With HSE06 + SOC, we obtain for CuGa3As2Se2 (space group P-4m2) a ni(600 K) of 1.4e+15 per cm³ and a ni(900 K) of 6.2e+16 per cm³. With r2SCAN + SOC, we obtain for Fe2P-type Pt2Ge (remark: The undoped crystal's own electrons and holes change the coefficient by 10 μV/K or more up to 10²¹ per cm³ at 300 K, up to 10²¹ at 600 K and up to 10²¹ at 900 K, and the second set's often at heavier doping and lower temperature too. Those values hang on the overlap, and on giving electrons and holes the same relaxation time. HSE06 gives these bands no gap) a ni(300 K) of 2.2e+21 per cm³, a ni(600 K) of 2.2e+21 per cm³ and a ni(900 K) of 2.3e+21 per cm³. With DFT-HSE06, we obtain for LiNdGe (space group P-62m) a ni(300 K) of 6.4e+18 per cm³, a ni(600 K) of 2.7e+19 per cm³ and a ni(900 K) of 6.8e+19 per cm³. With r2SCAN + SOC, we obtain for LaBi3S6 (space group P21/m) (remark: The undoped crystal's own electrons and holes change the coefficient by 10 μV/K or more up to 10¹⁸ per cm³ at 900 K, and the second set's often at heavier doping and lower temperature too. Those values hang on the gap, and on giving electrons and holes the same relaxation time. r2SCAN usually makes a gap too narrow. HSE06 gives these bands a gap of 1.32 eV) a ni(600 K) of 9.2e+15 per cm³ and a ni(900 K) of 4.6e+17 per cm³. With HSE06 + SOC, we obtain for zinc-blende HgSe (space group F-43m) a ni(300 K) of 1.3e+18 per cm³, a ni(600 K) of 4.4e+18 per cm³ and a ni(900 K) of 9.5e+18 per cm³. With HSE06 + SOC, we obtain for Sn3SeS2 (space group P-3m1) a ni(300 K) of 9e+17 per cm³, a ni(600 K) of 1.1e+19 per cm³ and a ni(900 K) of 3.1e+19 per cm³. With r2SCAN + SOC, we obtain for Ba2SiP2 (space group P21/c) (remark: The undoped crystal's own electrons and holes change the coefficient by 10 μV/K or more up to 10¹⁸ per cm³ at 600 K and up to 10¹⁹ at 900 K, and the second set's often at heavier doping and lower temperature too. Those values, of which some even have their sign reversed, hang on the gap, and on giving electrons and holes the same relaxation time. r2SCAN usually makes a gap too narrow. HSE06 gives these bands a gap of 0.80 eV) a ni(300 K) of 4.2e+14 per cm³, a ni(600 K) of 2.8e+17 per cm³ and a ni(900 K) of 3.7e+18 per cm³. Calculations on LaCuSn (space group P63/mmc) with r2SCAN + SOC (remark: The undoped crystal's own electrons and holes change the coefficient by 10 μV/K or more up to 10²⁰ per cm³ at 300 K, up to 10²¹ at 600 K and up to 10²¹ at 900 K, and the second set's often at heavier doping and lower temperature too. Those values, of which some even have their sign reversed, hang on the overlap, and on giving electrons and holes the same relaxation time. r2SCAN can close a real gap. HSE06 gives these bands no gap) yield a ni(300 K) of 4.5e+20 per cm³, a ni(600 K) of 5.1e+20 per cm³ and a ni(900 K) of 6.3e+20 per cm³. With r2SCAN + SOC, we obtain for Bi4GeSe7 (space group P-3m1) (remark: The undoped crystal's own electrons and holes change the coefficient by 10 μV/K or more up to 10¹⁸ per cm³ at 300 K, up to 10¹⁹ at 600 K and up to 10²⁰ at 900 K, and the second set's often at heavier doping and lower temperature too. Those values, of which some even have their sign reversed, hang on the gap, and on giving electrons and holes the same relaxation time. r2SCAN usually makes a gap too narrow. HSE06 gives these bands a gap of 0.23 eV) a ni(300 K) of 1.9e+17 per cm³, a ni(600 K) of 3.6e+18 per cm³ and a ni(900 K) of 1.7e+19 per cm³. With r2SCAN + SOC, we obtain for BaCdAsF (space group P4/nmm) a ni(600 K) of 3e+14 per cm³ and a ni(900 K) of 3e+16 per cm³. Calculations on Hf3ZrS8 (space group R-3m) with r2SCAN + SOC (remark: The undoped crystal's own electrons and holes change the coefficient by 10 μV/K or more up to 10¹⁸ per cm³ at 900 K, and the second set's often at heavier doping and lower temperature too. Those values hang on the gap, and on giving electrons and holes the same relaxation time. r2SCAN usually makes a gap too narrow. HSE06 gives these bands a gap of 1.69 eV) yield a ni(600 K) of 1.7e+15 per cm³ and a ni(900 K) of 1.5e+17 per cm³. With HSE06 + SOC, we obtain for 1T-ZrS2 a ni(900 K) of 9.5e+15 per cm³. With HSE06 + SOC, we obtain for AuAsSe (space group Pca21) a ni(600 K) of 6.6e+16 per cm³ and a ni(900 K) of 1.3e+18 per cm³. Calculations on Y4N2Te2Se (space group C2/m) with r2SCAN + SOC (remark: The undoped crystal's own electrons and holes change the coefficient by 10 μV/K or more up to 10¹⁸ per cm³ at 600 K and up to 10¹⁹ at 900 K, and the second set's often at heavier doping and lower temperature too. Those values hang on the gap, and on giving electrons and holes the same relaxation time. r2SCAN usually makes a gap too narrow. HSE06 gives these bands a gap of 1.05 eV) yield a ni(600 K) of 9.9e+16 per cm³ and a ni(900 K) of 2e+18 per cm³. Calculations on RbCuPdSe5 (space group P21/m) with r2SCAN + SOC (remark: The undoped crystal's own electrons and holes change the coefficient by 10 μV/K or more up to 10¹⁸ per cm³ at 900 K, and the second set's often at heavier doping and lower temperature too. Those values hang on the gap, and on giving electrons and holes the same relaxation time. r2SCAN usually makes a gap too narrow. HSE06 gives these bands a gap of 1.75 eV) yield a ni(600 K) of 6.1e+15 per cm³ and a ni(900 K) of 4.9e+17 per cm³. With r2SCAN + SOC, we obtain for MgZrN2 (space group R-3m) a ni(900 K) of 2.7e+16 per cm³.